First-principles data

According to r2SCAN+rVV10, monoclinic CsLi3I4 (space group #6) has a shortest Li–I distance of 2.71 Å and a shortest Cs–I distance of 3.82 Å.